## the Al adatom on Al/Ti-terminated Cmmm Al2Ti(010), ideal cut, lowest-energy termination, with the a axis shorter than b
DFT (PBEsol) results
remark: the same calculation in r2SCAN missed its lab check on pure metals' adatoms
migration barrier along [100]: 0.45 eV
diffusion activation energy Q = E_f + Em along [100], stoichiometric crystal at 300 °C: 1.41 eV
activation energy for migration across [100]: 0.45 eV
effective diffusion barrier across [100], formation energy plus migration barrier, stoichiometric crystal at 300 °C: 1.41 eV

## bare NiAl(110)
rev-vdW-DF2 results
work function φ: 4.87 eV

## amorphous In-Ga-O with In:Ga = 1:1, Ga atom (bonded to 4 O; 3.79 Å from the defect) at an O vacancy (charge +2; the missing O was bonded to 3 In and 1 Ga; nearest metals In at 2.2 Å, Ga at 2.3 Å, In at 2.5 Å, In at 2.6 Å and Ga at 3.8 Å)
r2SCAN meta-GGA results
remark: not checked against measurements; a learned potential made the glass; without the cell's charged background, about 0.2 eV higher per unit of positive charge; with the core hole its sign may differ
initial-state Ga 1s core-level binding energy shift relative to the Ga average in the defect-free film: -0.09 eV
initial-state Ga 1s core-level binding energy shift relative to the same atom in the defect-free structure: 0.10 eV

## amorphous Si3N4 film surface with NH2 and NH site densities of 4.3 and 4.3 nm⁻², respectively, full inhibitor layer of ethanethiol (bound by EtSH + NH2* → C2H5S* + NH3), 1.16 nm² periodic slab, molecular surface concentration 3.4 nm⁻²
r²SCAN+rVV10 results
remark: one patch of a glass that a learned potential made; the slab has a lower form; this layer may not form
largest gap diameter with the least tightly bound molecule missing: 4.9 Å
vdW surface coverage fraction: 0.76
diameter of the largest gap in the layer: 2.5 Å
mean height of the topmost atoms of the molecules above the surface: 2.5 Å

## hexagonal SiC (silicon carbide) (P63mc), Si-site vacancy at the core of an a-type threading edge dislocation, 4H crystal, dislocation running along [0001], b = 1/3⟨11-20⟩, plane of glide (1-100), energetically preferred core of those found, line coverage of one defect per 10.1 Å
HSE06 on r²SCAN geometries results
remark: the same calculation in r2SCAN missed its lab check in Si; may not be converged with the cell's size; a better reconstructed core would probably bind less; a neighbour fills the vacancy at the core or in the bulk
defect–dislocation interaction energy at EF = Eg/2 above the VBM, attraction counted as positive, charge 0 at the core and +1 in bulk: 6.01 eV
defect–dislocation interaction energy at defect charge q = +1, with attraction counted as positive: 5.63 eV

## monoclinic AlAu (P21/m), off-center Cl_Au, 2e Au site with nearest neighbour Al at 2.59 Å (β = 92°)
RPBE + defect scattering theory results
remark: not checked against measurements
direction-averaged residual resistivity per atomic percent in the dilute limit: 21.5 μΩ cm per at.%

## one Ir atom on free-standing pristine graphene, at 4% biaxial tension, where it lands
r²SCAN+rVV10 results
remark: this method missed its lab check
distance of the atom from the monolayer mid-plane: 1.97 Å

## monoclinic (P21/c) Hf0.5Zr0.5O2 with La on 3.12% of the cation sites, Sc on 3.12% of the cation sites and compensating vacancies on 1.56% of the O sites, stress-free, one quasi-random Hf15Zr15LaScO63 cell
r²SCAN+rVV10 results
mean static dielectric constant at fixed strain: 18.9
lowest principal static dielectric constant at constant strain: 15.8
ε2^S (static, ε1^S ≤ ε2^S ≤ ε3^S, principal values): 19.9
greatest principal value of the static relative permittivity tensor at zero strain change: 20.9

## diamond cubic silicon (Fd-3m), complex of a substitutional aluminum impurity and a substitutional sulfur impurity, charge 0, spin 1/2, about Cs symmetry, nucleus: Si with 4 Si at 2.35 to 2.36 Å, 3.66 Å from the atom with the most spin
PBEsol on HSE06 geometries results
remark: the isotropic part lacks core polarization
isotropic ²⁹Si hyperfine parameter A_iso: -14.0 MHz
silicon-29 dipolar hyperfine coupling constant (A∥ − A_iso)/2: -0.93 MHz

## amorphous In-Ga-Zn oxide (In:Ga:Zn = 2:1:3), O atom (bonded to 1 In, 2 Ga and 1 Zn; 2.85 Å from the defect) at an O vacancy holding one H (charge -1; as H on metal; the missing O was bonded to 2 In and 1 Zn; nearest metals Zn at 1.8 Å, In at 2.1 Å, In at 2.3 Å, In at 3.3 Å and In at 3.4 Å)
r2SCAN meta-GGA results
remark: not checked against measurements; a learned potential made the glass; metals trap two of the electrons, and in HSE06 such forms are almost never as stable as charge +1; includes a lasting rearrangement of the glass; without the cell's charged background, about 0.2 eV higher per unit of positive charge; with the core hole its sign may differ
initial-state O 1s core-level binding energy shift relative to the O average in the defect-free film: 0.59 eV
initial-state O 1s core-level binding energy shift relative to the same atom in the defect-free structure: 0.14 eV

## bare (111)-oriented rhodium surface, Zn atom (in CH3Zn; bonded to C, and to 3 Rh of the surface) of reacted ZnMe2 (split into CH3Zn (on Rh) and CH3 (on Rh)), at a coverage of 1.01/nm²
r²SCAN+rVV10 results
remark: other products may be lower
Zn–C bond length: 1.94 Å
minimum adsorbate–substrate bond length d(Zn–Rh): 2.57 Å
longest adsorbate–surface Zn–Rh bond: 2.59 Å
height z (z = 0 at the top heavy atom of the adsorbate-free surface): 2.1 Å

## gas-phase dissociative electron attachment e⁻ + SnCl3(NEtMe) → SnCl2(NEtMe)⁻ + Cl
PBE0-D3(BJ)//ωB97X-D3(BJ) results
remark: not checked against measurements
thermochemical threshold at 0 K: 0.26 eV

## Ir(111), with a quarter layer of O in fcc hollows (2×2), Mo atom (bonded to 5 C and O, and to O of the surface) of intact adsorbed Mo(CO)6, coverage 0.98 per nm²
RPBE ΔSCF on r²SCAN+rVV10 geometries results
remark: not checked against measurements; partly dissociated, with a bond stretched by over 18%; at best metastable, as a reacted form is lower; a bond of the surface opens; less sure for a transition metal in a compound
Mo 3d5/2 binding energy plus the adsorbate-free surface's work function minus the 3d5/2 binding energy of Mo bonded to 6 C in gaseous molybdenum hexacarbonyl: -1.12 eV

## gas-phase reaction [ZnH(OH)]2 → 2 ZnH(OH)
a collision-limit estimate on ωB97M-V//PBE0-D3(BJ) results
remark: not checked against measurements
log10 of an upper bound on the high-pressure rate constant in s⁻¹ at 200 °C: 0.8
log10 of an upper bound on the high-pressure rate constant in s⁻¹ at 300 °C: 3.7
log10 of an upper bound on the high-pressure rate constant in s⁻¹ at 400 °C: 5.7

## O adatom on a freestanding 2H-MoSe2 monolayer
rev-vdW-DF2 results
lowest-energy charge state for a mid-gap Fermi level: 0.00 e

## cubic Pt (platinum) (Fm-3m), unsupported (110) film with a thickness of 1.11 nm, made, [001] transport, 8 ML slab, 300 K
RPBE on rescaled PBEsol geometries results
remark: not checked against measurements
ballistic Landauer conductance per unit width at μ − EF = -0.2 eV: 23.2 G₀/nm
ballistic Landauer conductance per unit width at μ − EF = -0.1 eV: 25.0 G₀/nm
ballistic Landauer conductance per unit width at μ − EF = +0.1 eV: 18.9 G₀/nm
ballistic Landauer conductance per unit width at μ − EF = +0.2 eV: 15.3 G₀/nm

## tetragonal perovskite lead titanate, cobalt in an interstitial position, Δμi = 0 for all elements, relative to the elemental phases
rev-vdW-DF2 with HSE06 band edges results
remark: a lower state may be missing; not checked against measurements
formation energy with the Fermi level at midgap: 1.16 eV
defect charge state q (EF at midgap): 1 e

## cubic diamond (carbon), gold in an interstitial position
r²SCAN with HSE06 band edges results
remark: a lower state may be missing; a further charge may be stable; the guest may have taken a host atom's site
upper limit of the stable charge-state range: 2 e
lowest stable charge state: -1 e

## α-cristobalite SiO2(101) with 4.9 single silanols per nm², reaction O-H* + SiH2(NHtBu)2 → O-SiH(NHtBu)2* + H2 (first ligand exchange), 1.63 nm² cell
r²SCAN+rVV10 results
ΔZPE (adsorbed reactants → transition state): -0.09 eV
ZPE(TS) − ZPE(separated reactants): -0.07 eV
ZPE correction to E_ads (before reaction): 0.02 eV
ZPE contribution to ΔE_rxn (separated products relative to separated reactants): -0.20 eV

## Ti2AlC (P63/mmc), H trapped at a vacancy of C, H next to 6 Ti, including the vacancy's formation, H taken from H2 gas, removed C referred to the pure element
RPBE on rescaled r²SCAN geometries results
remark: not checked against measurements
solution energy without ZPE correction: 2.48 eV
zero-point-corrected dissolution energy (zero-point term from r²SCAN): 2.50 eV

## orthorhombic TiSi (titanium monosilicide) (Pnma), (110) surface plane, outer planes as cut: Ti/Ti/Si/Si at depths of 0.0/0.5/0.9/1.2 Å, axes: 6.5 × 3.6 × 5.0 Å
optB88-vdW//rev-vdW-DF2 results
remark: not checked against measurements
work function φ: 3.68 eV

## gas-phase reaction SiClI3 → SiClI + I2
RPBE//PBE0-D3(BJ) results
remark: not checked against measurements
298 K enthalpy of reaction: 226.2 kJ mol⁻¹

## gas-phase electron-impact dissociative ionization CHBr + e⁻ → H⁺ + CBr + 2e⁻
CCSD(T)//ωB97X-D3(BJ) results
remark: a ground state's spin is unsure; spin-contaminated
thermochemical threshold at 0 K: 16.97 eV

## cubic dysprosium oxide, oxygen-site arsenic
DD-RSH-CAM results
As–O nearest-neighbour bond length for charge +5: 1.73 Å
off-center distance of the As dopant, charge state +5: 2.25 Å
As–O nearest-neighbour bond length for charge +3: 1.80 Å
off-center distance of the As dopant, charge state +3: 2.20 Å
As–O nearest-neighbour bond length for charge +1: 1.86 Å
off-center distance of the As dopant, charge state +1: 1.40 Å